Simulation summary

Q: What does LDA on r²SCAN+rVV10 geometries give for V_O point defect at the 180° DW on (010) in o-HfO2 (Pca2_1) (with the tetragonal pattern kept and the polar layers in register, at -2% biaxial strain across the polar axis, charge +2, defect at (0.25, 0.75, 0.25) of the non-polar parent's cell, 3-fold O site, one defect per 52 Å² of wall, wall moving with oxygen staying in its cation tetrahedron) (remark: not checked against measurements; may be far too low, as this method favours a form midway through the step)?
A: The domain-wall motion barrier without the defect, for the same wall area is 0.064 eV.